First-principles data

According to DFT (PBEsol), Bi₂MgBa₂ in Cmc2₁, no. 36 has an orientationally averaged effective hole mass (harmonic average) of 0.187 m0.

According to DFT (PBEsol), Al₆ScBN₈ in P3m1, no. 156 has an orientationally averaged effective hole mass (harmonic average) of 0.987 m0, a shear modulus (VRH average) of 40.39 GPa, a Hill-averaged Young's modulus of 113.4 GPa, a stiffness matrix element C11 of 267.6 GPa and a stiffness matrix element C12 of 203.4 GPa.

According to WC, AgYSe₂ in R3̄m, no. 166 (on the lattice of ScAgSe2) has an orientationally averaged effective hole mass (harmonic average) of 0.263 m0.

According to DFT (PBEsol), GaTl₂Cs₃O₆ in C2/m, no. 12 (+1.5% biaxial strain in the (010) plane, other dimensions held) (remark: doubtful) has an orientationally averaged effective hole mass (harmonic average) of 2.012 m0.

At the DFT-LDA level, C₅H₈NO₃PS in P2₁/c, no. 14 (at 3 GPa) shows an orientationally averaged effective hole mass (harmonic average) of 3.490 m0.

According to r2SCAN+D3(BJ)-ATM, C₅H₅ClIAs in P2₁/m, no. 11 (remark: doubtful) has an orientationally averaged effective hole mass (harmonic average) of 3.110 m0.

At the r2SCAN+D3(BJ) level, C₆H₆TlIO₂ in P1̄, no. 2 (on the lattice of C6H6AlIO2) shows an orientationally averaged effective hole mass (harmonic average) of 2.775 m0.

According to DFT (PBEsol), SnPb₄Se₂Te₃ in Imm2, no. 44 (+4.5% biaxial strain in the (010) plane, other dimensions held) has an orientationally averaged effective hole mass (harmonic average) of 0.161 m0, a strain energy of 38.02 meV atom⁻¹ and a mean in-plane stress σ_∥ (positive = tensile) of 3.441 GPa.

According to r2SCAN meta-GGA, SiGe in I-4 has an orientationally averaged effective hole mass (harmonic average) of 0.159 m0, a shear modulus (VRH average) of 63.39 GPa, a Hill-averaged Young's modulus of 152.1 GPa, a stiffness matrix element C11 of 158.8 GPa and a stiffness matrix element C12 of 41.98 GPa.

According to r2SCAN meta-GGA, CoSb2-type IrN₂ has an orientationally averaged effective hole mass (harmonic average) of 0.387 m0.

According to SCAN, Mg2PN3 in Cmc21 (+1.2% biaxial strain in the (100) plane) has an orientationally averaged effective hole mass (harmonic average) of 1.177 m0.

At the r2SCAN+D3(BJ) level, SiSe₂ in Ibam, no. 72 (+1.5% uniaxial strain along [100], other dimensions held) (remark: doubtful: it relaxed to a cell whose proportions differ from the given one's by over 8%) shows an orientationally averaged effective hole mass (harmonic average) of 1.356 m0, a strain energy of 0.206 meV atom⁻¹ and a σ_uniaxial (tensile > 0) of 0.206 GPa.

At the r2SCAN+D3(BJ) level, C₅H₈N₄O₄ in Cc, no. 9 (at 4 GPa) shows an orientationally averaged effective hole mass (harmonic average) of 2.550 m0.

According to SCAN, Sr₂OTe in P4/nmm, no. 129 has an orientationally averaged effective hole mass (harmonic average) of 0.713 m0.

According to r2SCAN meta-GGA, BeTe in F-43m (+2.4% uniaxial strain along [110]) has an orientationally averaged effective hole mass (harmonic average) of 0.291 m0, a strain energy of 4.141 meV atom⁻¹ and a σ_uniaxial (tensile > 0) of 2.396 GPa.

According to PBEsol+D3(BJ), AgLuS₂ in I4₁md, no. 109 has an orientationally averaged effective hole mass (harmonic average) of 0.557 m0.

At the HSE06+D3 level, MoCl6 in P-31m (at 1 GPa) (remark: doubtful) shows an orientationally averaged effective hole mass (harmonic average) of 1.827 m0.

At the GLLB-SC level, C₁₀H₆Tl₂F₄N₄ in C2/m, no. 12 (at 3 GPa) (remark: doubtful) shows an orientationally averaged effective hole mass (harmonic average) of 2.514 m0.

At the r2SCAN meta-GGA level, an ultrathin sheet of ordered Sb₂S₁.₅Se₁.₅ (+2% biaxial strain in its plane) shows an orientationally averaged effective hole mass (harmonic average) of 0.429 m0, a strain energy of 3.527 meV atom⁻¹ and an average in-plane stress (tensile positive) of 0.769 N/m.

At the r2SCAN meta-GGA level, SnPb₄Te₅ in Imm2, no. 44 (on the lattice of Cd4SnTe5) shows an orientationally averaged effective hole mass (harmonic average) of 0.600 m0.

According to MS0, SrC₄O₄ in I4₁/amd, no. 141 (remark: doubtful) has an orientationally averaged effective hole mass (harmonic average) of 3.662 m0.

At the rVV10 level, C2H7N3Se2 in P-1 (remark: doubtful: two programs disagree under rVV10) shows an orientationally averaged effective hole mass (harmonic average) of 3.145 m0.

According to HSE06+D3(BJ), C7H10O5 in P21 (at 3 GPa) (remark: doubtful) has an orientationally averaged effective hole mass (harmonic average) of 5.571 m0.

At the optPBE-vdW level, Ag₂ScNaCl₆ in R3, no. 146 (at 3 GPa) shows an orientationally averaged effective hole mass (harmonic average) of 4.029 m0.